DFT results

Compound, Symmetry, System, Method, Remark, Result, expt.
monoclinic FeMoPSb, Pm, -, PBE, -, a-axis length 6.062 Å; b lattice parameter 3.313 Å; c-axis lattice parameter 6.268 Å; crystallographic density Dx 8.036 g/cm3; mean nearest-neighbour (NN) spacing 2.418 Å; β (conventional cell) 90.14 degrees, -
NiAlF5, C2/m, +0.8% biaxial strain in the (001) plane, PBEsol, -, longest Al bond length in the first coordination shell 1.855 Å; lattice strain perpendicular to the (001) planes -0.161 %, -
Na2LiS3, Amm2, -, PBE, -, longest S bond length in the first coordination shell 2.176 Å, -
WTi3C4, R-3m, +2% biaxial strain in the (0001) plane, PBEsol, -, "D(E) averaged from about 0.2 eV below to about 0.2 eV above EF 0.293 states/eV per atom; E_strained − E_unstrained 14.55 meV atom⁻¹; average in-plane normal stress (+ tensile, − compressive) 11.40 GPa", -
W3MoO12, Amm2, +2.4% uniaxial strain along [010], MS2, -, calculated min. direct gap 0.476 eV, -
cubic ordered Hf0.25Zr0.75N, Pm-3m, -, PBEsol, -, crystallographic density Dx 9.021 g/cm3; mean nearest-neighbour (NN) spacing 2.270 Å; a-axis length 4.540 Å; average distance from the Zr site to its 6 nearest neighbors 2.270 Å, -
cubic CoMo, Pm-3m, -, EAM (force field), doubtful: the cell is unstable against strain in DFT, isotropic aggregate VP 5.544 km s⁻¹; polycrystalline transverse sound velocity 2.862 km s⁻¹; Debye temperature (elastic) 398.7 K, -
hexagonal GaZr, P-6m2, on the lattice of HfZr, PBE, -, mean nearest-neighbour (NN) spacing 3.163 Å; average distance from the Ga site to its 12 nearest neighbors 3.189 Å, -
Cu2Ta2O7, C2, -, rSCAN, -, calculated min. direct gap 1.810 eV, -
hexagonal Ni6AlSn2, P-62m, -, MACE-MPA-0 (machine-learned potential), -, Voigt–Reuss–Hill shear modulus 45.55 GPa; modulus of elasticity (Hill average) 123.9 GPa; c11 224.9 GPa; c12 137.1 GPa; c13 115.5 GPa; c33 168.4 GPa, -
orthorhombic Sc2InN3, Immm, -, MACE-MPA-0 (machine-learned potential), -, average volume per atom 11.9 Å³/atom, -
tetragonal LaScAl2O6, I-42m, -, WC, -, reciprocal of the direction-averaged inverse hole effective mass 1.018 m_0, -
tetragonal LiFeF4, I41/amd, -, mBJ, not the ground state; doubtful, reciprocal of the direction-averaged inverse hole effective mass 3.362 m_0, -
K2ClI, R-3m, -, HSE06@PBE, -, calculated Eg 4.96 eV, -
tetragonal Ba2TiSnO6, P4/mmm, +1.2% uniaxial strain along [001], SevenNet-0 (machine-learned potential), -, average volume per atom 14.0 Å³/atom, -
monoclinic ordered In0.4Ga0.6P, C2, -, PBEsol, -, crystallographic density Dx 4.470 g/cm3; mean nearest-neighbour (NN) spacing 2.394 Å; a-axis length 12.50 Å; b lattice parameter 5.615 Å; c-axis lattice parameter 8.846 Å; β (conventional cell) 134.7 degrees, -
rhombohedral ordered Ga0.5Al0.5As0.5Sb0.5, R3m, "+2% biaxial strain in the (0001) plane, other dimensions held", PBE, -, mean nearest-neighbour (NN) spacing 2.572 Å; minimum first-shell distance around Ga 2.616 Å; longest Ga bond length in the first coordination shell 2.708 Å, -
orthorhombic GaAlNAs, Pmm2, "+1.5% uniaxial strain along [100], other dimensions held", r2SCAN, -, E_strained − E_unstrained 2.346 meV atom⁻¹; uniaxial stress (tension positive) 3.161 GPa, -
AlN, -, -, SevenNet-0+D3(BJ) (machine-learned potential), -, c44 99.14 GPa; VRH Poisson's ratio 0.282; Vickers hardness (empirical model) 15.31 GPa; isotropic aggregate VP 10.11 km s⁻¹; polycrystalline transverse sound velocity 5.565 km s⁻¹; Debye temperature (elastic) 846.1 K, "C44 = 125 GPa, Poisson's ratio = 0.24 (ceramic), Vickers hardness = 1225 kgf/mm² (approximate value), longitudinal speed of sound = 10127 m/s (wurtzite), transverse speed of sound = 6.27 km/s (ceramic, hot pressed, 1% porosity), Debye temperature = 1150 K (wurtzite)"
monoclinic TiSnSe4, P2/m, -, r2SCAN, -, density of states at the Fermi energy 0.242 states/eV per atom, -
BaCaAu2Si2, Pmm2, -1.5% uniaxial strain along [001], PET-OMAD-S (machine-learned potential), -, E_strained − E_unstrained 1.348 meV atom⁻¹; uniaxial stress (tension positive) -1.255 GPa, -
monoclinic TaW6Mo, P2/m, +1% biaxial strain in the (001) plane, WC, -, calculated Eg 0.00 eV, -
tetragonal SrPbTi2O6, P4mm, -, PBEsol, -, a-axis length 3.899 Å; c-axis lattice parameter 7.905 Å; crystallographic density Dx 6.724 g/cm3; mean nearest-neighbour (NN) spacing 2.056 Å, -
hexagonal ordered Sn0.5Si0.5C, P63mc, -, PBEsol, -, a-axis length 3.320 Å; c-axis lattice parameter 10.92 Å; crystallographic density Dx 5.439 g/cm3; mean nearest-neighbour (NN) spacing 1.951 Å; minimum first-shell distance around Sn 2.096 Å; longest Sn bond length in the first coordination shell 2.194 Å, -